Simulation summary

According to rev-vdW-DF2 on r2SCAN+rVV10 geometries, one N2 molecule in amorphous Y2O3 network (at one cell's bottleneck, in a ring of 4 Y and 4 O atoms, centred 1.6 Å from the nearest atom of the undisturbed glass, closest contact N to O 2.19 Å) (remark: not checked against measurements; a learned potential made the glass; bonds of the glass change; the gas is partly an ion, which semilocal DFT favours; a lower path may be missing) has an energy barrier for permeation from the gas phase to the highest saddle point on the most favourable path through the glass of 3.30 eV and an activation energy for diffusion, from the most stable site to the top of the easiest path through the glass of 2.23 eV.
According to r²SCAN, a suspended (001)-oriented film, 0.59 nm in thickness, of tantalum monoarsenide in I41md (4-atomic-layer asymmetric slab, ordered H adsorption on the Ta-terminated top side at 8.4 × 10¹⁴ atoms/cm², 300 K, conduction along the high-conductance in-plane <100> axis) (remark: not checked against measurements; magnetic here, unlike the bulk, perhaps spuriously; functionals differ widely on its moments) has a ballistic conductance per unit width at E − E_F = -0.2 eV of 3.53 G₀/nm, a ballistic conductance per unit width at E − E_F = -0.1 eV of 3.08 G₀/nm, a ballistic conductance per unit width at E − E_F = +0.1 eV of 2.89 G₀/nm and a ballistic conductance per unit width at E − E_F = +0.2 eV of 3.38 G₀/nm.
According to rev-vdW-DF2//r2SCAN+rVV10, the reaction B-O-H* + ZrCl4 → B-O-ZrCl3* + HCl (next cycle's ligand exchange; following O-H* + BCl3 → O-BCl2* + HCl and then O-BCl2* + H2O → O-BCl(OH)* + HCl and then O-BCl(OH)* + H2O → O-B(OH)2* + HCl; the grafted B is bonded to one O of the surface) on α-cristobalite SiO2(101) at a hydroxyl coverage of 4.9 nm⁻² (one OH per silanol Si) (1.63 nm² supercell) (remark: not checked against measurements) has a ΔE_ads of the pre-reaction complex (negative when bound) of -0.95 eV, an energy of reaction ΔE_r (reactants and products both separated) of -0.01 eV, a reaction energy from separated reactants to separated products at the most favorable site found of -0.26 eV, an energy of the adsorbed products relative to the separated reactants, prior to desorption of -0.55 eV and a volatile by-product desorption energy of 0.54 eV.
According to RPBE//rev-vdW-DF2, Ru(acac)3 adsorbed on Al-terminated RuAl(100) precovered with 22.3 Ru per nm² (1.61 nm² cell, acac: acetylacetonate) (remark: the same calculation in rev-vdW-DF2 missed its lab check on clean surfaces; the search may have missed a lower arrangement of the layer) has an E_ads (negative if bound) of -3.05 eV.
According to LDA, the 8-formula-unit perovskite CaTiO3 cell containing 1 Zn in place of Ti and 1 vacant O site (most favorable arrangement found, cell and ions relaxed, space group P1, referred to pseudo-cubic axes a ≤ b ≤ c) (remark: not checked against measurements) has a cell parameter a of 3.762 Å, a lattice parameter b of 3.779 Å, a length of lattice vector c of 3.780 Å, a formula unit volume V_fu of 53.72 Å^3, an average cation–anion–cation bond angle between linked octahedra of 152.7 degrees and a largest departure of a unit-cell angle from 90° of 1.4 degrees.
According to PBEsol on HSE06 geometries, the point defect Nb_Si in 4H-carborundum in P63mc (4H polytype, charge -1, spin 1, on the quasi-cubic site of Si, about C3v symmetry, nucleus: Nb with 5 C at 2.08 to 2.78 Å, part of the defect and with the most spin) (remark: transition-metal guests' couplings missed their lab check; much of the isotropic part may be the PAW potential's error; the PAW potential put a test molecule's isotropic part far off; the orbital term is left out, and may be large) has an isotropic part of the ⁹³Nb hyperfine tensor of -61.6 MHz.
According to ωB97M-V/SMD//B3LYP-D4, the aqueous cleavage of the Ti-O bond of Ti(OH)2F-OTi(OH)3 (a cluster model of TiO2) by HF (3 further explicit waters, etchant at 1 mol/L, a path on which the metal first binds the new group) (remark: this method missed its lab check; includes the metal's uptake of water; the metal may hold too few waters; forms with a further bridge, which can be much lower, were left out) has a reactant-complex free energy at 25 °C, referenced to the free reactants of -16.9 kJ/mol, a first transition-state free energy referenced to the reactants at infinite separation (titanium–fluorine bond formation, 25 °C) of 0.5 kJ/mol, a Gibbs free energy of the intermediate (bond intact, new non-water ligand on the metal) relative to the separated reactants at 25 °C of -53.0 kJ/mol, a G(TS2) − G(separated reactants) for the Ti–O bond-breaking step at 25 °C of -4.1 kJ/mol and a Gibbs energy ΔG of the post-reactive complex relative to the reactants at infinite separation (25 °C) of -25.5 kJ/mol.
According to rev-vdW-DF2, gaseous Er(C2H12B2N)3(thf) (C2H12B2N has SMILES [BH3-][N+]([BH3-])(C)C) (from the crystal with space group Pca21, 8 formula units per primitive cell, an ordered model of a disordered crystal) has a μ of 4.18 D, an average Er–O bond length of 2.455 Å and an average Er–B bond length of 2.752 Å.
At the r²SCAN level, Mn replacing Ru at the coincidence interface of RuAl(110) with O-terminated α-quartz SiO2(0001) (1 solute per 1.26 nm², 10:6 surface unit cell match, twist angle 0°, SiO2 strain 1.1% and -1%) (remark: not checked against measurements; an idealized interface, with no sites tried inside the SiO2; the partner has distorted; the host has moments that may be an artifact; the interface was relaxed in a higher electronic state) shows a segregation energy at the most stable site, relative to a substitutional site in bulk RuAl (negative = favorable segregation) of -1.51 eV.
According to ωB97M-V//ωB97X-D3(BJ), the gas-phase reaction Nb(CH3)3Cl2 + HI → Nb(CH3)3ClI + HCl (remark: this method missed its lab check on transition metals' reaction enthalpies) has a H(products) − H(reactants) at 298 K of 21.6 kJ/mol, a reaction Gibbs energy Δ_rG at 100 °C and 1 bar of 19.8 kJ/mol, a reaction Gibbs energy Δ_rG at 200 °C and 1 bar of 19.4 kJ/mol, a reaction Gibbs energy Δ_rG at 300 °C and 1 bar of 19.0 kJ/mol and a reaction Gibbs energy Δ_rG at 400 °C and 1 bar of 18.7 kJ/mol.
According to HSE06 on r2SCAN+rVV10 geometries, zinc blende AlN co-doped with 4.17% In and 4.17% Lu on the cation sites (unstressed, disorder represented by a single Al44In2Lu2N48 quasirandom cell) (remark: this method missed its lab check) has a theoretical E_gap (counting any defect levels) of 4.27 eV.
At the HSE06 level, the point defect Cr_Zn in wurtzite zinc(II) oxide in P63mc (charge +1, spin 3/2, about Cs symmetry, nucleus: O with 1 Cr at 1.89 Å and 3 Zn at 2.04 Å, 1.89 Å from the atom with the most spin) shows a ¹⁷O principal hyperfine coupling constant (smallest in magnitude) of 0.07 MHz, an intermediate-magnitude principal value of the ¹⁷O hyperfine tensor of -1.63 MHz, a ¹⁷O HFC principal value A_ii (greatest in magnitude) of 8.21 MHz and a core spin-polarisation contribution to A_iso(¹⁷O) of 0.43 MHz.